ordered Ga0.125Al0.875N (Cm, No. 8), Sb at the Al position, atomically ordered alloy, substitution at the 4b Wyckoff site, 4 neighbouring N atoms, average site–N distance 1.89 Å by HSE (remark: a further charge may be stable) → maximum stable charge state 2 e, lowest stable charge state -2 e
HfO2 (Pca21), Mg on Hf's site by r²SCAN with HSE06 band edges (remark: a further charge may be stable) → maximum stable charge state 0.00 e, lowest stable charge state -2 e
zinc-blende GaP (F-43m), interstitial Ti by r²SCAN with HSE06 band edges (remark: a lower state may be missing; a charge may not be stable) → maximum stable charge state 3 e, lowest stable charge state -1 e
3C-SiC (F-43m), interstitial Ar by r²SCAN with HSE06 band edges (remark: the carriers may be the host's own; a lower state may be missing) → maximum stable charge state 2 e, lowest stable charge state 0.00 e